1. Pb7S5Se2 (space group I4/mmm), neutral Pb-on-Se antisite, 28-atom cell, from the pure elements: r²SCAN formation energy 2.35 eV
2. Ir5Mg2B2As (space group P4/mbm), As_Mg^{×}, 40-atom cell, from the pure elements: r²SCAN formation energy 3.18 eV
3. CdZn3Te4 (space group R3m), neutral Te vacancy (site 1 of 4), 32-atom cell, from the pure elements: LDA (remark: doubtful: it includes the strain energy of another functional's geometry) formation energy 3.21 eV
4. tantalum tungsten silicide (TaWSi4) (space group C2/m), V_Ta^{×}, 36-atom cell, from the pure elements: PBEsol formation energy 4.33 eV
5. Ta4B3Sn (space group P63/mmc), V_B^{×} (site 2 of 2), 48-atom cell, from the pure elements: SevenNet-0 (machine-learned potential) formation energy 1.68 eV
6. calcium platinum phosphide (CaPtP) (space group Pmc21), B_i^{×}, 24-atom cell, from the pure elements: r2SCAN-L (remark: doubtful: it includes the strain energy of another functional's geometry) formation energy 2.42 eV
7. Mg3ZnIn intermetallic (space group C2/m), V_Mg^{×} (next to 3 In, 7 Mg and 3 Zn), 30-atom cell, from the pure elements: PBEsol formation energy 0.75 eV
8. hafnium chromium aluminum germanide (Hf3CrAl3Ge2) (space group P31m), V_Hf^{×}, 27-atom cell, from the pure elements: AM05 (remark: doubtful: it includes the strain energy of another functional's geometry) formation energy 2.66 eV
9. PtCu2Al intermetallic (space group I-4m2), Cu_Pt^{×}, 32-atom cell, from the pure elements: r2SCAN+SOC formation energy 1.30 eV
10. ordered Cs0.5Rb0.5LaO2 (space group P-6m2), Rb_Cs^{×}, 32-atom cell, from the pure elements: r²SCAN formation energy -0.05 eV
11. ordered Cd0.875Zn0.125Se0.625Te0.375 (space group P3m1), Te_Cd^{×} (site 7 of 7), 48-atom cell, from the pure elements: vdW-DF (remark: doubtful: it includes the strain energy of another functional's geometry) formation energy 2.87 eV
12. Y3IrNi2Al3 intermetallic (space group P31m), Ni_Y^{×}, 27-atom cell, from the pure elements: PET-OMat-S (machine-learned potential) formation energy 2.13 eV
13. Mo2Ta2CN3 (space group P3m1), V_Mo^{×} (next to 6 N), 32-atom cell, from the pure elements: PBEsol formation energy 2.01 eV
14. TaW4Mo intermetallic (space group P21/m), V_W^{×} (next to 3 Mo and 5 W), 24-atom cell, from the pure elements: HSE06 (remark: doubtful: it includes the strain energy of another functional's geometry) formation energy 5.40 eV
15. Ti2Ni2Sn intermetallic (space group P42/mnm), V_Sn^{×}, 40-atom cell, from the pure elements: HSE06 (remark: doubtful: it includes the strain energy of another functional's geometry) formation energy 3.74 eV
16. SrAl3Si (space group I4mm), neutral Sr vacancy, 45-atom cell, from the pure elements: r2SCAN+SOC (remark: doubtful: it includes the strain energy of another functional's geometry) formation energy 2.26 eV
17. Al3TaLaSr3O12 (space group Amm2), V_Al^{×} (site 2 of 2), 40-atom cell, from the pure elements: PBEsol formation energy 13.02 eV
18. CrTi2CN2 (space group I4mm), V_Cr^{×}, 30-atom cell, from the pure elements: PBEsol (remark: not the ground state) formation energy 1.57 eV
19. hafnium titanium indium carbide (Hf2TiInC) (space group P4/mmm), V_C^{×}, 30-atom cell, from the pure elements: MACE-MPA-0 (machine-learned potential) formation energy 2.04 eV
20. zirconium zinc oxide (Zr4ZnO2) (space group P21/m), V_Zr^{×} (16-fold site), 28-atom cell, from the pure elements: r²SCAN formation energy 2.24 eV
21. lead tin sulfide (PbSn2S3) (space group P-1), V_Sn^{×} (site 1 of 2), 36-atom cell, from the pure elements: vdW-DF-C09 (remark: doubtful: it includes the strain energy of another functional's geometry) formation energy 2.58 eV
22. calcium tantalum platinum silicide (Ca2TaPt3Si4) (space group P-4m2), V_Si^{×} (site 2 of 3), 40-atom cell, from the pure elements: r2SCAN+rVV10+SOC formation energy 1.57 eV
23. MgPt2 intermetallic (space group I41/amd), Pt_Mg^{×}, 24-atom cell, Mg-rich: r²SCAN formation energy 2.67 eV
24. tantalum tungsten molybdenum nitride (TaW4MoN6) (space group P3m1), V_W^{×} (site 4 of 4), 48-atom cell, from the pure elements: r2SCAN+D3(BJ) formation energy 0.89 eV